First-principles data

r2SCAN ΔSCF on r2SCAN+rVV10 geometries run on amorphous SiO₂ surface with OH at an areal density of 4.1 nm⁻², Cl atom (in Cl3Si2; bonded to Si; one of 3 alike) of the adsorbed product of the step O-H* + (O)2Si(SiCl3)Cl* → (O)3Si(SiCl3)* + HCl (earlier: Si2Cl6 binds at O-H and loses Cl as HCl, then the grafted group loses Cl as HCl to another O-H; SiCl3 = trichlorosilyl), θ = 0.69 nm⁻² (remark: not checked against measurements; one small patch, and a learned potential made the glass; the surface is metastable, as it has a lower form; the product may have lower forms) finished: core-level Cl 2p3/2 binding-energy shift (relative to Cl bonded to Si in gaseous Si2Cl6) = -0.57 eV, initial-state part of the Cl 2p3/2 shift (relative to Cl bonded to Si in gaseous Si2Cl6) = -0.15 eV, final-state (screening) part of the Cl 2p3/2 shift (relative to Cl bonded to Si in gaseous Si2Cl6) = -0.42 eV
r2SCAN ΔSCF on r2SCAN+rVV10 geometries run on ruthenium (0001) bearing a complete H adlayer in the fcc positions, Cl atom (bonded to 3 Ru of the surface) of reacted Cl2 (split into 2 × Cl (on Ru)), θ = 0.99 nm⁻² (remark: not checked against measurements; other products may be lower) finished: core-level Cl 2p3/2 binding-energy shift (relative to Cl bonded to Cl in gaseous Cl2, after adding the adsorbate-free surface's work function) = -4.33 eV, initial-state part of the Cl 2p3/2 shift (relative to Cl bonded to Cl in gaseous Cl2, after adding the adsorbate-free surface's work function) = -0.36 eV, final-state (screening) part of the Cl 2p3/2 shift (relative to Cl bonded to Cl in gaseous Cl2, after adding the adsorbate-free surface's work function) = -3.97 eV
PBEsol ΔSCF on r2SCAN+rVV10 geometries run on OH/H-terminated Si(100)-(2×1) (one of each per dimer, all OH on the same side of the dimer row), Cl atom (bonded to Si of the surface) of reacted BCl3 (split into BCl2HO (with OH from the slab, with no bond to the surface) and Cl (on Si)), θ = 0.85 nm⁻² (remark: not checked against measurements; other products may be lower) finished: core-level Cl 2p3/2 binding-energy shift (relative to Cl bonded to B in gaseous BCl3) = -3.30 eV
r2SCAN ΔSCF on r2SCAN+rVV10 geometries run on β-Si₃N₄(0001) termination carrying 6.0 NH₂ + 6.0 NH per nm², Cl atom (in Cl2Hf; bonded to Hf; one of 2 alike) of the adsorbed product of the step N-H* + N-HfCl3* → (N)2HfCl2* + HCl (earlier: HfCl4 binds at N-H and loses Cl as HCl), θ = 0.67 nm⁻² (remark: not checked against measurements; the product may have lower forms) finished: core-level Cl 2p3/2 binding-energy shift (relative to Cl bonded to Hf in gaseous HfCl4) = -3.96 eV, initial-state part of the Cl 2p3/2 shift (relative to Cl bonded to Hf in gaseous HfCl4) = -2.96 eV, final-state (screening) part of the Cl 2p3/2 shift (relative to Cl bonded to Hf in gaseous HfCl4) = -1.00 eV
HSE06 ΔSCF on r2SCAN+rVV10 geometries run on clean (0001)-oriented α-Al₂O₃ surface, Cl atom (bonded to Si, and to Al of the surface) of intact adsorbed SiHCl3, θ = 0.73 nm⁻² (remark: not checked against measurements; at best metastable, as a reacted form is lower; a bond of the surface opens) finished: core-level Cl 2p3/2 binding-energy shift (relative to Cl bonded to Si in gaseous SiHCl3) = -1.68 eV
PBEsol ΔSCF on r2SCAN+rVV10 geometries run on pristine NiAl (110) facet, Cl atom (bonded to Ni and 2 Al of the surface; one of 2 alike) of reacted Cl2 (split into 2 × Cl (on Al and Ni)), θ = 1.08 nm⁻² (remark: not checked against measurements; other products may be lower) finished: core-level Cl 2p3/2 binding-energy shift (relative to Cl bonded to Cl in gaseous Cl2, after adding the adsorbate-free surface's work function) = -4.28 eV
RPBE ΔSCF on r2SCAN+rVV10 geometries run on (111) surface of iridium with 25% of its fcc hollows occupied by oxygen in a 2×2 superstructure, Cl atom (bonded to Ir of the surface) of reacted TaCl5 (split into Cl4Ta (on Ir and O) and Cl (on Ir)), θ = 0.98 nm⁻² (remark: not checked against measurements; other products may be lower) finished: core-level Cl 2p3/2 binding-energy shift (relative to Cl bonded to Ta in gaseous TaCl5, the mean over its unlike such atoms, after adding the adsorbate-free surface's work function) = -3.46 eV
HSE06 ΔSCF on r2SCAN+rVV10 geometries run on fluorinated MgO(111), with 13.1 bridging F per nm², Cl atom (bonded to Al; one of 3 alike) of intact adsorbed AlCl3, θ = 1.09 nm⁻² (remark: not checked against measurements) finished: core-level Cl 2p3/2 binding-energy shift (relative to Cl bonded to Al in gaseous AlCl3) = -2.04 eV